Calculated properties

* CoSn (space group P63/mmc), (10-10) surface, 10.0 Å film: HSE06 hybrid DFT density of states within about 0.2 eV of the Fermi level 0.483 states/eV per atom
* MnFeHfSi2 (space group I-4m2), (100) surface plane, 5.5 Å thick film: HLE17 density of states within about 0.2 eV of the Fermi level 0.614 states/eV per atom, spin polarisation near the Fermi level 6.79 %, largest spin moment on one atom 3.648 μB
* TiTaAl (space group P63/mmc), (10-10) surface plane, 11.8 Å thick film: SCAN+rVV10 density of states within about 0.2 eV of the Fermi level 0.694 states/eV per atom
* RhCoCu2Al6 (space group P3m1), (11-20) surface plane, 4.1 Å thick film: r2SCAN meta-GGA (remark: doubtful) density of states within about 0.2 eV of the Fermi level 0.565 states/eV per atom
* NiSnBi, (11-20) film, about 8 Å thick (on the ordered crystal's own axes), with Pb for the outermost Sn: HISS (remark: doubtful) density of states within about 0.2 eV of the Fermi level 0.362 states/eV per atom
* MgFe4Sn6 (space group I-42m), (100) surface, 9.8 Å film: optB88-vdW density of states within about 0.2 eV of the Fermi level 0.766 states/eV per atom, largest spin moment on one atom 2.681 μB
* Pd4Au5 (space group I4/mmm): DFT-LDA density of states within about 0.2 eV of the Fermi level 0.533 states/eV per atom
* Sc2ZrN3, (001)-oriented slab, t_film ≈ 10 Å, surface ∥ parent {110}_cubic, outermost Sc → Y: DFT (PBEsol) density of states within about 0.2 eV of the Fermi level 0.422 states/eV per atom
* La3Ga2Ge4, (001) film, about 8 Å thick (on the ordered crystal's own axes), with In for the outermost Ga: GAM density of states within about 0.2 eV of the Fermi level 0.534 states/eV per atom
* ScNbGe (space group P4/nmm): r2SCAN+SOC density of states within about 0.2 eV of the Fermi level 0.956 states/eV per atom
* HfAs (space group Cmcm), (001) surface plane, 10.9 Å thick film: HISS density of states within about 0.2 eV of the Fermi level 0.288 states/eV per atom
* Ba3Au2Ge4 (space group C2/m): r2SCAN+SOC density of states within about 0.2 eV of the Fermi level 0.532 states/eV per atom
* La3Ni3Ge2, (001)-oriented slab, slab thickness of about 8 Å, surface indexed in the ordered cell: DFT (PBEsol) density of states within about 0.2 eV of the Fermi level 0.966 states/eV per atom
* PdAgSn4 (space group P4/mmm), (101) surface plane, 15.1 Å thick film: HISS density of states within about 0.2 eV of the Fermi level 0.396 states/eV per atom
* Ag2CuIn4 (space group C2/m), (100) surface plane, 11.9 Å thick film: DFT (PBEsol) density of states within about 0.2 eV of the Fermi level 0.367 states/eV per atom
* U2Ir2Sn (space group P4/mbm), (100) surface plane, 11.4 Å thick film: DFT-LDA density of states within about 0.2 eV of the Fermi level 2.429 states/eV per atom, spin polarisation near the Fermi level 57.30 %, largest spin moment on one atom 1.823 μB
* Pd4BiAs3 (space group Imm2), (010) surface plane, 12.0 Å thick film: HSE06 hybrid DFT density of states within about 0.2 eV of the Fermi level 0.413 states/eV per atom
* Sc4Pt2CuZn (space group R-3m), (11-20) surface plane, 4.6 Å thick film: r2SCAN meta-GGA density of states within about 0.2 eV of the Fermi level 0.830 states/eV per atom
* Ag2CuSbTe4 (space group I-42m), (100) surface, 6.2 Å film: HSE06 hybrid DFT density of states within about 0.2 eV of the Fermi level 0.393 states/eV per atom
* TaWSi, (010)-oriented slab, ~9 Å thick ({100} of the parent tetragonal lattice): r2SCAN meta-GGA density of states within about 0.2 eV of the Fermi level 0.811 states/eV per atom
* Ca2RhZn3 (space group P63/mmc), (10-10) surface, 4.6 Å film: r2SCAN+SOC density of states within about 0.2 eV of the Fermi level 0.668 states/eV per atom
* Ru2PtGa3, (010) film, about 13 Å thick ({110} on the underlying cubic axes), with Ir for the outermost Ru: r2SCAN meta-GGA density of states within about 0.2 eV of the Fermi level 0.238 states/eV per atom
* Pt2CuGa (space group I4/mmm), (100) surface plane, 4.0 Å thick film: DFT-LDA (remark: doubtful) density of states within about 0.2 eV of the Fermi level 0.494 states/eV per atom
* MnCu4In (space group P63mc), (10-10) surface, 12.7 Å film: DFT (PBEsol) density of states within about 0.2 eV of the Fermi level 0.411 states/eV per atom, spin polarisation near the Fermi level -12.89 %